HISS gives H interstitial near the amorphous Al₂O₃/amorphous SiO₂ interface (host a-SiO₂, depth from interface 1: 4.7 Å, bonded neighbors: 1 O at q = +1, 1 Si at q = -1) (remark: one site in one model; shallow levels aren't counted; includes a wider rearrangement of the stack) a stable charge state at the VBM of amorphous Al₂O₃ of 1 e and a stable charge state with the Fermi level at the conduction band minimum of a-Al₂O₃ of -1 e.